Calculated properties

- CuIr in P6̄m2, no. 187: DFT (LDA) (remark: without LO-TO splitting) top optical phonon 257 cm-1
- ZrPdSi in F-43m: AM05 energy of formation -0.82 eV/atom
- InGa₂P₂As in P3m1, no. 156: GFN1-xTB (tight binding) shear modulus (Hill average) 32.65 GPa, Young's modulus (Hill average) 84.54 GPa, elastic constant C11 114.7 GPa, elastic constant C12 46.02 GPa, elastic constant C13 41.21 GPa, elastic constant C33 131.0 GPa
- wurtzite CdS in P6₃mc, no. 186: DFT-PBE hole mass (harmonic mean over directions) 0.341 m_e; vs experimental value: hole mass = 0.8 m_e (density-of-states)
- NiCu₂ in Immm, no. 71: DFT-PBEsol bulk modulus 187 GPa
- MoSi₃C₄ in P3m1, no. 156: PET-OMAD-S (machine-learned potential) bulk modulus 213 GPa
- AlB2-type VB2 in P6/mmm, +1.5% uniaxial strain along [11-20]: AM05 density of states within about 0.2 eV of the Fermi level 0.391 states/eV per atom, mean Fermi velocity 5.009 10⁵ m/s, Drude plasma energy (mean over directions) 6.123 eV, resistivity times mean free path, ρλ (mean over directions) 7.157 10⁻¹⁶ Ω m², energy relative to the unstrained cell 3.395 meV/atom, uniaxial stress, positive in tension 9.600 GPa
- GaBP₂ in P3m1, no. 156: WC (remark: doubtful: the gap is so narrow that the bands may be inverted) hole mass (harmonic mean over directions) 0.316 m_e
- Pt₂Al₃ in P3̄m1, no. 164, -1.5% biaxial strain in the (0001) plane: vdW-DF-C09 density of states within about 0.2 eV of the Fermi level 0.171 states/eV per atom, energy relative to the unstrained cell 6.488 meV/atom, mean in-plane stress, positive in tension -4.244 GPa
- Nb₂Si in P3̄m1, no. 164: DFT-PBEsol elastic constant C13 142.6 GPa, elastic constant C33 255.3 GPa, elastic constant C44 76.88 GPa, Drude plasma energy (mean over directions) 5.489 eV, Drude plasma energy (in the basal plane) 5.756 eV, Drude plasma energy (along c) 4.912 eV
- Hf₃MoN₄ in P6̄m2, no. 187: PET-OMAD-S (machine-learned potential) bulk modulus 269 GPa
- wurtzite GeC in P6₃mc, no. 186, at 1.5 GPa: DFT-PBEsol volume 11.9 Å³/atom